1. SrLa3Ni (#221): DFT-r2SCAN permittivity at 633 nm (ε1) -5.5, permittivity at 633 nm (ε2) 14
2. Ca2CoIr3 (#166): DFT-r2SCAN permittivity at 633 nm (ε1) -8.9, permittivity at 633 nm (ε2) 26